Computed values

PET-OMat-S (machine-learned potential) predicts that the neutral point defect V_Al (next to 1 N) in GaAl2N2As [P1] (24-atom cell, from the pure elements) has an energy of formation of 1.57 eV.
HSE06 predicts that the neutral point defect V_Ta (next to 8 Mo) in TaMo [P4mm] (24-atom cell, Ta-rich) (remark: doubtful: it includes the strain energy of another functional's geometry) has an energy of formation of 5.56 eV.
SevenNet-0 (machine-learned potential) gives the neutral point defect V_Ni in TaRh2Ni [I4/mmm] (32-atom cell, from the pure elements) an energy of formation of 1.45 eV.
r²SCAN gives the neutral point defect V_Ge in LaPdZnGe2 [I-4m2] (25-atom cell, from the pure elements) an energy of formation of 1.74 eV.
HSE06 gives the neutral point defect Ge_Sn (site 5 of 5) in Sn5Ge9 [Cm] (42-atom cell, Ge-rich) (remark: doubtful: it includes the strain energy of another functional's geometry) an energy of formation of 0.11 eV.
PET-OMAD-S (machine-learned potential) predicts that the neutral point defect V_C (site 1 of 2) in Hf4C3O [Cmmm] (32-atom cell, from the pure elements) has an energy of formation of 3.12 eV.
PBEsol predicts that the neutral point defect Ru_W in WRuO4 [Cmmm] (24-atom cell, from the pure elements) has an energy of formation of 2.57 eV.
HSE06 gives the neutral point defect H_i in ordered In0.8Ga0.2N [Imm2] (30-atom cell, from the pure elements) (remark: doubtful: it includes the strain energy of another functional's geometry) an energy of formation of 0.72 eV.
r²SCAN+D3(BJ)-ATM gives the neutral point defect W_Nb in ordered NbW0.5Mo0.5Se4 [P-6m2] (36-atom cell, from the pure elements) (remark: doubtful: it includes the strain energy of another functional's geometry) an energy of formation of 1.06 eV.
MACE-MPA-0 (machine-learned potential) gives the neutral point defect V_Hf in HfAu2 [I4/mmm] (27-atom cell, Hf-rich) an energy of formation of 1.79 eV.
HSE06 predicts that the neutral point defect Zn_i in Ba3Mg2Zn [P4/mmm] (24-atom cell, from the pure elements) (remark: doubtful: it includes the strain energy of another functional's geometry) has an energy of formation of 0.52 eV.
r²SCAN gives the neutral point defect V_Co (8-fold site) in Ti2Co4Al3 [P-3m1] (36-atom cell, from the pure elements) an energy of formation of 1.39 eV.
LAK gives the neutral point defect V_Sb (site 3 of 3) in Ga6AlSb7 [R3] (28-atom cell, from the pure elements) (remark: doubtful: it includes the strain energy of another functional's geometry) an energy of formation of 3.12 eV.
LDA predicts that the neutral point defect Vac_V in VCuAl [I4mm] (27-atom cell, from the pure elements) (remark: doubtful: it includes the strain energy of another functional's geometry) has an energy of formation of 1.99 eV.
r²SCAN gives the neutral point defect N_i in TaTi2C2Si [P-3m1] (48-atom cell, from the pure elements) an energy of formation of -1.05 eV.
HSE06 gives the neutral point defect Nb_Ti in Ti2NbAl9 [I4/mmm] (48-atom cell, from the pure elements) (remark: doubtful: it includes the strain energy of another functional's geometry) an energy of formation of -0.31 eV.
r²SCAN+SOC predicts that the neutral point defect V_Au (site 5 of 5) in La2Au7Al3 [P2/m] (24-atom cell, from the pure elements) (remark: doubtful: it includes the strain energy of another functional's geometry) has an energy of formation of 1.14 eV.
HSE06 predicts that the neutral point defect Au_Bi in Au7Bi [Fm-3m] (32-atom cell, Au-rich) (remark: doubtful: it includes the strain energy of another functional's geometry) has an energy of formation of -0.12 eV.
HSE06 gives the neutral point defect V_Ni (14-fold site) in Au2Ni3Sn2 [R-3m] (28-atom cell, from the pure elements) (remark: doubtful: it includes the strain energy of another functional's geometry) an energy of formation of 0.34 eV.
AM05 gives the neutral point defect Kr_i in CsCdTlCl6 [P312] (27-atom cell, from the pure elements) (remark: doubtful: it includes the strain energy of another functional's geometry) an energy of formation of 0.58 eV.
SevenNet-0 (machine-learned potential) gives a neutral F vacancy (next to 8 F, 2 La, 1 Na and 1 Sr) in NaSrLaF6 [P3] (27-atom cell, from the pure elements) an energy of formation of 5.78 eV.
PBEsol gives the neutral point defect O_i in Y3Pt12Sn [P4/mmm] (32-atom cell, from the pure elements) an energy of formation of 0.67 eV.
PBEsol gives a neutral N-on-C antisite (site 1 of 2) in Hf8Al2C3N3 [P-3m1] (48-atom cell, from the pure elements) an energy of formation of -2.09 eV.
PET-OMat-S (machine-learned potential) gives the neutral point defect Nb_Mo in TaNb2Mo2Si10 [Fmmm] (45-atom cell, from the pure elements) an energy of formation of 0.14 eV.